Compound; Space group; System; Theory; Result; expt.
(111)-oriented Ag surface; -; 11.7 Å film; EAM (force field); γ_surf 0.6 J/m^2; Ag (Fm-3m): mean surface energy = 1.14 J/m² (crystal-vapor)
ordered Ta₀.₅Nb₀.₅P; No. 25; S substituting for P (next to 2 Nb and 4 Ta), 12.5% S; DFT-PBEsol; "lattice constant a 3.287 Å; unit-cell edge length b 3.299 Å; c 5.696 Å; average distance from the impurity site to the 6 nearest atoms 2.516 Å; relative change in volume per atom -0.436 %"; -
(001)-oriented Au surface; -; 4.2 Å film; DFT-PBE; γ_surf 0.9 J/m^2; Au (Fm-3m): mean surface energy = 1.41 J/m² (at melting point, in vacuum, zero creep)
MoWS₃Se; No. 156; neutral Se-site vacancy (next to 3 W), 36-atom cell; PBE+D3(BJ); "calculated largest energy gap near the Fermi level 0.591 eV; calculated occupied-unoccupied gap 0.591 eV"; -